First-principles data

Crystal  Space group  System  measured  Theory  Remark  Result
trigonal ordered WS0.75Se1.25  P3m1, #156  +1% isotropic strain within the (0001) plane  -  PBE+D3(BJ)  -  lattice constant a 3.261 Å; lattice constant c 24.99 Å; density 8.850 g/cm³; mean distance to the nearest neighbour 2.489 Å; shortest distance from Se to its first shell of neighbours 2.530 Å; longest distance from Se to its first shell of neighbours 2.538 Å
monoclinic ordered Ge0.5Si0.5O2  P21, #4  -1.6% isotropic strain within the (001) plane  -  MACE-MPA-0 (machine-learned potential)  -  volume 15 Å³/atom
trigonal BaNa2S2  P-3m1, #164  -  -  DFT-PBEsol  -  bulk modulus 37 GPa
Ba2SrTi3O9  Cmmm  -  -  LAK  doubtful: it includes the strain energy of another functional's geometry  formation energy -3.5 eV/atom
TiRu3O8  C2/m  -  -  DFT-r2SCAN  -  shortest distance from O to its first shell of neighbours 1.937 Å; longest distance from O to its first shell of neighbours 2.010 Å
RuOS  Pmn21  -  -  DFT-PBEsol  -  electron effective mass 0.54 m_e
trigonal PtAs2O6  P-31m, #162  -  -  PET-OMat-S (machine-learned potential)  -  lowest optical phonon at the zone centre (negative if imaginary) 129.0 cm⁻¹
tetragonal Mg2PbSbBr3  P4/mmm, #123  -  -  DFT (LDA)  -  density 5.173 g/cm³; mean distance to the nearest neighbour 2.881 Å; lattice constant a 5.762 Å; lattice constant c 5.968 Å; mean distance from the Sb site to its 6 nearest neighbours 2.915 Å
HgZnPI  Pmm2  +1% biaxial strain in the (001) plane  -  PET-OMAD-S (machine-learned potential)  -  volume 28 Å³/atom
α-cristobalite silica  P41212, #92  sheared by +2.25% between the [110] and [001] axes  -  PET-OMat-S+D3(BJ) (machine-learned potential)  -  energy relative to the unstrained cell 1.551 meV/atom; shear stress 1.569 GPa
beta-silicon tetrabromide  -  +1.5% equibiaxial strain in (100), other strain components zero  -  r²SCAN+D3(BJ)  -  electron effective mass 0.74 m_e
ordered W0.5Mo0.5S2  -  freestanding sheet, biaxially strained in plane by -1%  -  DFT-HSE06  -  ionization potential 6.2 eV
Ni2Cu3Al5  P4/mmm  +4.5% shear strain between [001] and [100]  -  EAM (force field)  -  shear stress 2.394 GPa
monoclinic Ti8Al4CN3  P2/m, #10  +3% isotropic strain within the (001) plane  -  PET-OMAD-S (machine-learned potential)  -  volume 14 Å³/atom
monoclinic Au7Cu3  C2, #5  +1.5% isotropic strain within the (100) plane  -  SevenNet-l3i5 (machine-learned potential)  -  energy relative to the unstrained cell 2.859 meV/atom; mean in-plane stress, positive in tension 1.833 GPa
orthorhombic HfWO5  Amm2, #38  -  -  DFT-r2SCAN  doubtful: it includes the strain energy of another functional's geometry  formation energy -2.8 eV/atom
orthorhombic TaNb4CN4  Amm2, #38  -  -  DFT-r2SCAN  -  longest distance from Ta to its first shell of neighbours 2.229 Å
rhombohedral TaV2MoS6  R3, #146  -  -  DFT-PBE  not the ground state  formation energy -0.9 eV/atom
hexagonal BaTiN2  P-6m2, #187  -  -  DFT-PBE  -  density 4.761 g/cm³; mean distance to the nearest neighbour 2.382 Å; lattice constant a 4.246 Å; lattice constant c 4.764 Å; mean distance from the Ba site to its 5 nearest neighbours 2.424 Å
monoclinic TiNiGe2Si2  C2, #5  -  -  DFT-PBEsol  -  formation energy -0.2 eV/atom
monoclinic Au2SiS3  Cc, #9  -  -  DFT-PBE  -  volume 27 Å³/atom
ZrSn2S6  -  sheet, +0.5% biaxial strain in its plane  -  HSE06@PBE  -  calculated band gap 1.9 eV
Mg2FeO6  -  freestanding sheet  -  vdW-DF-cx  doubtful: the run may have ended in a false, metastable or unconverged electronic or spin state  magnetic moment 0.2 μB/atom
monoclinic GeSc2S2Te2  Cm, #8  under 4 GPa pressure  -  DFT-HSE06  -  calculated smallest direct gap 0.843 eV
akimotoite (magnesium metasilicate)  -  under uniaxial strain of +1% in the [0001] direction  -  rigid-ion Morse (force field)  -  lowest optical phonon at the zone centre (negative if imaginary) 189.1 cm⁻¹
hexagonal niobium disulfide  P63/mmc, #194  under 8 GPa pressure  -  DFT-PBEsol  -  density of states within about 0.2 eV of the Fermi level 0.831 states/eV per atom
YMn6Sn4Ge2  P6/mmm  -  -  PET-OMat-S (machine-learned potential)  -  formation energy -0.3 eV/atom
stannite-type copper zinc germanium sulfide  -  under 4 GPa pressure  Cu2ZnGeS4 (stannite, I-42m) at ambient pressure: band gap = 2.25 eV (300 K, direct)  PBE+D3(BJ)  -  calculated smallest direct gap 0.615 eV
tetragonal zirconium germanate  P-4m2, #115  -  -  rev-vdW-DF2  -  calculated band gap 1.0 eV
cubic aluminum nitride  F-43m, #216  +1% isotropic strain within the (111) plane  unstrained AlN (zincblende, F-43m): band gap = 5.34 eV  PBE0  -  calculated band gap 5.2 eV
zinc-blende Si0.5Ge0.5  -  +1.5% isotropic strain within the (001) plane  -  GW (G0W0@PBE)  -  calculated smallest direct gap 2.003 eV
MgZnO2  P-4m2  -0.75% biaxial strain in the (001) plane  -  DFT-PBE  -  static dielectric constant 8